First-principles data

compound  case  functional  remark  binding energy (positive if bound) relative to interstitial H 5.4 Å into the amorphous HfO2, Fermi level at the VBM of amorphous In2O3 [eV]  H binding energy relative to interstitial H 5.4 Å into a-HfO2, positive if bound, EF at the CBM of a-In2O3 [eV]
V_O–H complex near the a-HfO2/a-In2O3 interface  a-HfO2 side of interface 1, d = 2.0 Å  DFT-r2SCAN  one site in one model; includes a wider rearrangement of the stack; a lower structure may be missing; the passivant doesn't stay bonded at the defect; not checked against measurements  0.42  0.42